Computed values

formula, symmetry, system, method, "shortest Ga-As distance (among the unstrained crystal's neighbours, at the highest stress) [Å]", "longest Ga-As distance (among the unstrained crystal's neighbours, at the highest stress) [Å]"
gallium arsenide (GaAs), F-43m, "shear plane (111), shear direction [11-2], constant isotropic confining pressure 8 GPa, all other stresses relaxed, stress and strain zeroed after pressurization", DFT (r2SCAN), 2.38, 2.43